Computed values

1. lanthanum palladium indium silicide LaPdIn2Si (space group Imm2, No. 44): hybrid DFT (HSE06) density of states within about 0.2 eV of the Fermi level 0.196 states/eV per atom
2. intermetallic Nb5Ag (space group Cmmm, No. 65): DFT (PBEsol) theoretical band gap 0.00 eV